r2SCAN gives RhPdCuZn in F-43m a number of 4d electrons per rhodium atom in filled states of 8.7, an occupied Rh 4d band center relative to the Fermi level of -1.83 eV, a number of 4d electrons per palladium atom in filled states of 9.5, an occupied Pd 4d band center relative to the Fermi level of -2.82 eV, a number of 3d electrons per copper atom in filled states of 9.7 and an occupied Cu 3d band center relative to the Fermi level of -2.24 eV.

r2SCAN predicts that VRu5Ga4 in P4/mmm has a number of 4p electrons per gallium atom in filled states of 2.0 and an occupied Ga 4p band center relative to the Fermi level of -4.04 eV.

r2SCAN predicts that sodium trichloride in Pm-3n has a number of 3p electrons per chlorine atom in filled states of 5.3 and an occupied Cl 3p band center relative to the Fermi level of -1.69 eV.

r2SCAN+rVV10 gives MnSbO2At in P21/m a number of 2p electrons per oxygen atom in filled states of 5.1, a normalized first moment of the occupied O 2p projected density of states about the VBM of -5.13 eV, a number of 6p electrons per astatine atom in filled states of 5.4 and a normalized first moment of the occupied At 6p projected density of states about the VBM of -1.91 eV.

r2SCAN gives Zr3Ru2IrGa3 in P-62m a number of 4d electrons per zirconium atom in filled states of 2.9, an occupied Zr 4d band center relative to the Fermi level of -2.36 eV, a number of 4d electrons per ruthenium atom in filled states of 7.4, an occupied Ru 4d band center relative to the Fermi level of -2.33 eV, a number of 5d electrons per iridium atom in filled states of 8.0 and an occupied Ir 5d band center relative to the Fermi level of -2.92 eV.

r2SCAN gives NiMn2Te4 in C2/m a number of 3d electrons per nickel atom in filled states of 8.8, an occupied Ni 3d band center relative to the Fermi level of -2.28 eV, a number of 3d electrons per manganese atom in filled states of 5.5, an occupied Mn 3d band center relative to the Fermi level of -3.42 eV, a number of 5s electrons per tellurium atom in filled states of 1.9 and an occupied Te 5s band center relative to the Fermi level of -11.56 eV.

r2SCAN gives Cr2MnSi in Immm a number of 3d electrons per chromium atom in filled states of 5.2, an occupied Cr 3d band center relative to the Fermi level of -2.65 eV, a number of 3d electrons per manganese atom in filled states of 6.1, an occupied Mn 3d band center relative to the Fermi level of -2.09 eV, a number of 3p electrons per silicon atom in filled states of 2.9 and an occupied Si 3p band center relative to the Fermi level of -4.69 eV.

r2SCAN gives Hf5Ir6Zn in Immm a number of 5d electrons per hafnium atom in filled states of 3.0, an occupied Hf 5d band center relative to the Fermi level of -3.76 eV, a number of 5d electrons per iridium atom in filled states of 8.0, an occupied Ir 5d band center relative to the Fermi level of -3.57 eV, a number of 3d electrons per zinc atom in filled states of 9.9 and an occupied Zn 3d band center relative to the Fermi level of -7.63 eV.

r2SCAN+U gives Cs2LaNp3O12 in C2/m a number of 6d electrons per neptunium atom in filled states of 1.7, a normalized first moment of the occupied Np 6d projected density of states about the VBM of -3.15 eV, a number of 5f electrons per neptunium atom in filled states of 3.5, a normalized first moment of the occupied Np 5f projected density of states about the VBM of -1.52 eV, a number of 2p electrons per oxygen atom in filled states of 4.5 and a normalized first moment of the occupied O 2p projected density of states about the VBM of -2.03 eV.

r2SCAN+rVV10 gives RbAg2As3Se6 in P21/c a number of 4p electrons per rubidium atom in filled states of 6.0, a normalized first moment of the occupied Rb 4p projected density of states about the VBM of -11.03 eV, a number of 4d electrons per silver atom in filled states of 9.8, a normalized first moment of the occupied Ag 4d projected density of states about the VBM of -3.48 eV, a number of 4s electrons per arsenic atom in filled states of 1.8 and a normalized first moment of the occupied As 4s projected density of states about the VBM of -10.80 eV.

r2SCAN gives PtAgZn2 in Pmmm a number of 5d electrons per platinum atom in filled states of 9.3, an occupied Pt 5d band center relative to the Fermi level of -3.53 eV, a number of 4d electrons per silver atom in filled states of 9.9, an occupied Ag 4d band center relative to the Fermi level of -5.45 eV, a number of 3d electrons per zinc atom in filled states of 10 and an occupied Zn 3d band center relative to the Fermi level of -7.72 eV.

r2SCAN predicts that Y2NiP in Amm2 has a number of 4d electrons per yttrium atom in filled states of 2.1, an occupied Y 4d band center relative to the Fermi level of -2.44 eV, a number of 3d electrons per nickel atom in filled states of 8.9, an occupied Ni 3d band center relative to the Fermi level of -1.97 eV, a number of 3p electrons per phosphorus atom in filled states of 4.0 and an occupied P 3p band center relative to the Fermi level of -3.81 eV.

r2SCAN+rVV10 predicts that BaSr2As6 in Cmmm has a number of 5p electrons per barium atom in filled states of 6.0, an occupied Ba 5p band center relative to the Fermi level of -13.91 eV, a number of 4s electrons per arsenic atom in filled states of 1.8, an occupied As 4s band center relative to the Fermi level of -10.76 eV, a number of 4p electrons per arsenic atom in filled states of 3.8 and an occupied As 4p band center relative to the Fermi level of -3.05 eV.

r2SCAN gives Hf6Co2N in P21/c a number of 5d electrons per hafnium atom in filled states of 2.9, an occupied Hf 5d band center relative to the Fermi level of -2.10 eV, a number of 3d electrons per cobalt atom in filled states of 7.9, an occupied Co 3d band center relative to the Fermi level of -2.07 eV, a number of 2p electrons per nitrogen atom in filled states of 4.1 and an occupied N 2p band center relative to the Fermi level of -5.13 eV.

r2SCAN predicts that ScFeRh4Ga2 in P4/mmm has a number of 4s electrons per gallium atom in filled states of 1.2, an occupied Ga 4s band center relative to the Fermi level of -7.57 eV, a number of 4p electrons per gallium atom in filled states of 2.3 and an occupied Ga 4p band center relative to the Fermi level of -3.98 eV.

r2SCAN+rVV10 gives SnBiP in C2/m a number of 5s electrons per tin atom in filled states of 1.6, an occupied Sn 5s band center relative to the Fermi level of -6.77 eV, a number of 5p electrons per tin atom in filled states of 2.3, an occupied Sn 5p band center relative to the Fermi level of -3.43 eV, a number of 6s electrons per bismuth atom in filled states of 1.9 and an occupied Bi 6s band center relative to the Fermi level of -10.87 eV.

r2SCAN+rVV10 gives CH3LaO7S in P43 a number of 5d electrons per lanthanum atom in filled states of 1.1, a normalized first moment of the occupied La 5d projected density of states about the VBM of -3.78 eV, a number of 4f electrons per lanthanum atom in filled states of 0.2, a normalized first moment of the occupied La 4f projected density of states about the VBM of -2.40 eV, a number of 1s electrons per hydrogen atom in filled states of 0.5 and a normalized first moment of the occupied H 1s projected density of states about the VBM of -5.99 eV.

r2SCAN predicts that Pb4Zr3TiO12 in Cm has a number of 3d electrons per titanium atom in filled states of 2.0, a normalized first moment of the occupied Ti 3d projected density of states about the VBM of -3.05 eV, a number of 2p electrons per oxygen atom in filled states of 4.9 and a normalized first moment of the occupied O 2p projected density of states about the VBM of -2.18 eV.

r2SCAN gives Ba2Pt4In3Sb in P-4m2 a number of 5p electrons per indium atom in filled states of 2.1, an occupied In 5p band center relative to the Fermi level of -3.02 eV, a number of 5s electrons per antimony atom in filled states of 1.6, an occupied Sb 5s band center relative to the Fermi level of -9.76 eV, a number of 5p electrons per antimony atom in filled states of 3.5 and an occupied Sb 5p band center relative to the Fermi level of -3.51 eV.

r2SCAN+rVV10 gives C13H8Br2O in Ccc2 a number of 4p electrons per bromine atom in filled states of 5.0 and a normalized first moment of the occupied Br 4p projected density of states about the VBM of -1.93 eV.

r2SCAN gives TaVGaC in P-3m1 a number of 4p electrons per gallium atom in filled states of 2.2, an occupied Ga 4p band center relative to the Fermi level of -3.45 eV, a number of 2p electrons per carbon atom in filled states of 3.3 and an occupied C 2p band center relative to the Fermi level of -4.95 eV.

r2SCAN predicts that tetragonal Rb2KScF6 has a number of 2p electrons per fluorine atom in filled states of 5.7 and a normalized first moment of the occupied F 2p projected density of states about the VBM of -0.77 eV.

r2SCAN predicts that Na2ZnGeO4 in Pc has a number of 2p electrons per oxygen atom in filled states of 5.2 and a normalized first moment of the occupied O 2p projected density of states about the VBM of -1.82 eV.

r2SCAN+U gives CuHgZnF6 in C2/c a number of 2p electrons per fluorine atom in filled states of 5.7 and a normalized first moment of the occupied F 2p projected density of states about the VBM of -3.14 eV.

r2SCAN+rVV10 predicts that Rb2ErInBr6 in P21/c has a number of 4p electrons per rubidium atom in filled states of 6.0, a normalized first moment of the occupied Rb 4p projected density of states about the VBM of -10.16 eV, a number of 5d electrons per erbium atom in filled states of 1.8, a number of 5s electrons per indium atom in filled states of 1.9, a normalized first moment of the occupied In 5s projected density of states about the VBM of -2.25 eV and a number of 5p electrons per indium atom in filled states of 0.9.

r2SCAN predicts that Y6P3TeSe2 in C2/m has a number of 4d electrons per yttrium atom in filled states of 2.1, a number of 3p electrons per phosphorus atom in filled states of 4.0, an occupied P 3p band center relative to the Fermi level of -3.40 eV, a number of 5s electrons per tellurium atom in filled states of 1.6, an occupied Te 5s band center relative to the Fermi level of -12.60 eV and a number of 5p electrons per tellurium atom in filled states of 4.6.

r2SCAN gives Sc2Ni2Ga in C2/c a number of 3d electrons per scandium atom in filled states of 1.8, an occupied Sc 3d band center relative to the Fermi level of -2.04 eV, a number of 3d electrons per nickel atom in filled states of 8.9, an occupied Ni 3d band center relative to the Fermi level of -2.19 eV, a number of 4s electrons per gallium atom in filled states of 1.3 and an occupied Ga 4s band center relative to the Fermi level of -7.10 eV.

r2SCAN gives La5Mg4Sn in P4/mmm a number of 5d electrons per lanthanum atom in filled states of 2.6, an occupied La 5d band center relative to the Fermi level of -1.19 eV, a number of 4f electrons per lanthanum atom in filled states of 0.1, an occupied La 4f band center relative to the Fermi level of -0.74 eV, a number of 5s electrons per tin atom in filled states of 1.4 and an occupied Sn 5s band center relative to the Fermi level of -7.18 eV.

r2SCAN gives Li5NbO5 in C2/c a number of 4d electrons per niobium atom in filled states of 2.7, a normalized first moment of the occupied Nb 4d projected density of states about the VBM of -3.27 eV, a number of 2p electrons per oxygen atom in filled states of 5.1 and a normalized first moment of the occupied O 2p projected density of states about the VBM of -1.75 eV.

r2SCAN predicts that BaSrAg in I4mm has a number of 5p electrons per barium atom in filled states of 6.0, an occupied Ba 5p band center relative to the Fermi level of -14.50 eV, a number of 4d electrons per silver atom in filled states of 9.9 and an occupied Ag 4d band center relative to the Fermi level of -4.85 eV.

r2SCAN gives pyrochlore Lu2Ge2O7 in Fd-3m a number of 4p electrons per germanium atom in filled states of 1.0, a normalized first moment of the occupied Ge 4p projected density of states about the VBM of -4.50 eV, a number of 2p electrons per oxygen atom in filled states of 5.0 and a normalized first moment of the occupied O 2p projected density of states about the VBM of -2.57 eV.

r2SCAN+U+rVV10 predicts that Rb2AgVBr6 in C2/m has a number of 4p electrons per rubidium atom in filled states of 6.0, a normalized first moment of the occupied Rb 4p projected density of states about the VBM of -10.13 eV, a number of 4d electrons per silver atom in filled states of 9.9, a normalized first moment of the occupied Ag 4d projected density of states about the VBM of -2.21 eV, a number of 3d electrons per vanadium atom in filled states of 3.4 and a normalized first moment of the occupied V 3d projected density of states about the VBM of -2.06 eV.